Simulation summary

We ran PBE+D3(BJ) on potassium bismuthate [R-3c, #167] (remark: doubtful: the gap is so narrow that the bands may be crossed or inverted) and found that its calculated minimum direct energy gap is 0.111 eV.
We ran GW (G0W0@LDA) on InAlSb2 [P3m1, #156] and found that its calculated minimum direct energy gap is 0.858 eV.
We ran GW (G0W0@PBE) on InGaAlN3 [Imm2] and found that its calculated minimum direct energy gap is 1.920 eV.
We ran HSEsol on rhombohedral aluminum carbide (under uniaxial strain of +2% in the [0001] direction) and found that its calculated minimum direct energy gap is 2.887 eV.